First-principles data

crystal & space group & system & theory & ionization energy [eV] \\
\hline
RbSrCl3 & Pnma & (100)-oriented surface, 7.9 Å slab & SOGGA & 6.71 \\
SrMg2Sn2 & P4/nmm & (100) surface, 7.1 Å film & HISS+SOC & 3.21 \\